Ru2Ac5O12 in C2/m, No. 12; r2SCAN meta-GGA; mean local plus induced spin moment per Ru atom: 2.43 Bohr magnetons
Fe2La2P2N in C2/m, No. 12; r2SCAN meta-GGA (remark: With all its spins parallel, the crystal lies 58 meV per spin above this order in r2SCAN, which is far less than in the model. So its spins don't follow the model, and none of these values can be relied on); mean local plus induced spin moment per Fe atom: 2.62 Bohr magnetons
YRuO4 in P21/c; r2SCAN meta-GGA; mean local plus induced spin moment per Ru atom: 2.56 Bohr magnetons
MnK4Cl6 in Im-3m, No. 229; r2SCAN+U+rVV10; mean local plus induced spin moment per Mn atom: 5 Bohr magnetons